First-principles data

Crystal  System  Method  Ge 4s character of the excess-electron orbital in the relaxed anion [%]  Cl 3p character of the excess-electron orbital in the relaxed anion [%]  F 2p character of the excess-electron orbital in the relaxed anion [%]  Ge 4p character of the excess-electron orbital in the relaxed anion [%]  Fraction of the relaxed anion's excess-electron orbital outside the occupied free-atom shells [%]  √⟨r²⟩ of the excess-electron orbital at the anion's equilibrium structure [angstrom]
gaseous GeF3Cl  name: chlorotrifluorogermane  ωB97M-V//ωB97X-D3(BJ)  36  25  19  14  4  1.9